DFT results

We ran r²SCAN on ruthenium-99 Mössbauer spectra of Na₄Ru(NO₂)₆·H₂O in C2/c, no. 15 and found that its Ru IS vs. Ru metal is -0.39 mm/s, its Ru Mössbauer quadrupole coupling constant e²qQ is 0.24 mm/s, its electric field gradient Vzz at Ru is 3.07 ×10²¹ V/m² and its (Vxx − Vyy)/Vzz at the Ru site is 0.30.

We ran r²SCAN on Na₃ZrF₇ in Cm, no. 8 and found that its mean net atomic charge of Na from Bader analysis is 0.91 e, its mean net atomic charge of Zr from Bader analysis is 2.87 e and its mean net atomic charge of F from Bader analysis is -0.80 e.

When TiVW₆ in P4/mmm, no. 123 is calculated with r²SCAN, the shear elastic modulus is 104 GPa, the E-modulus is 276 GPa, the Poisson's ratio σ is 0.33, the crystallographic density Dx is 16.1 g/cm3, the bulk modulus B is 276 GPa and the universal anisotropy index A^U is 0.10.

When Zr₃Ni₄Al₂ in C2/m, no. 12 is calculated with r²SCAN, the Zr 4d orbital occupancy per atom is 3.1, the Zr 4d-band center vs. EF (occupied states) is -2.34 eV, the Ni 3d orbital occupancy per atom is 8.8, the Ni 3d-band center vs. EF (occupied states) is -2.39 eV, the Al 3p orbital occupancy per atom is 2.5 and the Al 3p-band center vs. EF (occupied states) is -3.13 eV.

When Ba₂Pd₄InSn in P3̄m1, no. 164 is calculated with r²SCAN, the In 5p orbital occupancy per atom is 2.3, the In 5p-band center vs. EF (occupied states) is -2.47 eV, the Sn 5s orbital occupancy per atom is 1.5, the Sn 5s-band center vs. EF (occupied states) is -7.73 eV, the Sn 5p orbital occupancy per atom is 3.1 and the Sn 5p-band center vs. EF (occupied states) is -2.67 eV.

We ran r2SCAN+U on Cr2(PO4)Br in P21/c and found that its formation energy from the elements is -2.06 eV atom⁻¹.

When Rb₃BaZn₂F₉ in P3̄m1, no. 164 is calculated with r²SCAN, the mean net atomic charge of Rb from Bader analysis is 0.90 e, the mean net atomic charge of Ba from Bader analysis is 1.69 e, the mean net atomic charge of Zn from Bader analysis is 1.50 e and the mean net atomic charge of F from Bader analysis is -0.82 e.

We ran r²SCAN on Zn4V2O9 in P-3c1 and found that its V–O nearest-neighbor distance is 1.76 Å and its Zn–O nearest-neighbor distance is 1.94 Å.

When Tl₃Pa₂PuTe₆ in C2/m, no. 12 is calculated with r2SCAN+rVV10, the abs(m_spin) on Pa (SOC) is 1.21 μ_B and the abs(m_spin) on Pu (SOC) is 5.07 μ_B.

We ran r²SCAN on Ti₃Ge₂ in P4/mbm, no. 127 and found that its atomic volume is 16.0 Å³/atom.

When Sc2ZrNiCu2Al3 in Amm2 is calculated with r²SCAN, the K0 is 117 GPa.

We ran r2SCAN+rVV10 shifted to the HSE06 gap on CsTlGeSeS₂ in C2/m, no. 12 and found that its n∞ is 2.33, its high-frequency dielectric constant is 5.41, its index of refraction at 589 nm is 2.50, its optical anisotropy Δn in the long-wavelength limit is 0.158, its birefringence Δn at 589 nm is 0.181 and its direct absorption onset at α = 1 μm⁻¹ is 2.84 eV.